compound & system & theory & Wiberg bond order from Cu to the ligand's thiol S & smallest Cu–O(water) Wiberg bond index (WBI) & Cu–H₂O Wiberg bond order (highest value) \\
\hline
aqueous species Cu(CH$_3$S)(H$_2$O)$_4$⁺ & square pyramidal, doublet, ligand bound by 1 thiol S; ligand, in any protonation state: methanethiolate & ωB97M-V/SMD//B3LYP-D4 with no outer waters & 0.55 & 0.07 & 0.15 \\